Calculated properties

Within r²SCAN, solute Mg atoms in Ni2Al3 [P-3m1] (rich limits set by the pure elements or spontaneous vacancies, ignoring other compounds) (remark: this method missed its lab check; this route is in doubt) is found to have an equilibrium Ea for Ni-vacancy-assisted diffusion from the ground-state site, Ni-rich of 6.64 eV, an equilibrium Ea for Al-vacancy-assisted diffusion from the ground-state site, Ni-rich of 2.91 eV, an equilibrium Ea for Ni-vacancy-assisted diffusion from the ground-state site, Al-rich of 2.43 eV and an equilibrium Ea for Al-vacancy-assisted diffusion from the ground-state site, Al-rich of 4.02 eV.